Calculated properties

1. trigonal Ga3P2As [P3m1], +0.8% biaxial strain parallel to (0001): LDA+SOC hole effective mass (harmonic mean over directions) 0.146 m_e
2. ScV3As5 [P-62m], at 2 GPa: MACE-MPA-0 (machine-learned potential) atomic volume 24.4 Å³ per atom